compound  symmetry  case  method  result
Cu2HgSiS2Se2  Fmm2  Ge(Si) defect, 1 in 4  DFT (PBEsol)  energy of substitution 0.6 eV
ZrTa3C4  R-3m  O(i)^{0} defect, 32-atom cell  mBEEF  mean density of states in a window of roughly ±0.4 eV centred on E_F 0.275 states/eV per atom
TiCo2NiSi2  P21/m  (010) surface, 3.6 Å film  r2SCAN meta-GGA  mean nearest-neighbour (NN) spacing 2.236 angstrom; film thickness (nucleus to nucleus) 2.046 angstrom; shortest nearest-neighbor distance 2.168 angstrom
La2Ni4GeSi3  P-4m2  V(Si)^{0} defect (5-fold site), 30-atom cell, from the pure elements  MACE-MPA-0 (machine-learned potential)  defect formation energy 2.6 eV